DFT results

Task: estimate the HSE06 on r2SCAN geometries result for an O atom (bonded to 3 In; 3.59 Å from the defect) at an O vacancy holding one H (charge -1; as H on metal; the missing O was bonded to 2 Ga and 1 Zn; nearest metals Ga at 1.9 Å, Zn at 2.1 Å, Ga at 2.7 Å, Ga at 3.1 Å and Zn at 3.4 Å) in amorphous InGaZnO4 (remark: such values missed their lab check; a learned potential made the glass; it may ionize in a larger cell; metals trap two of the electrons, and in HSE06 such forms are almost never as stable as charge +1).
Answer: nuclear quadrupole coupling constant C_Q of ¹⁷O 5.01 MHz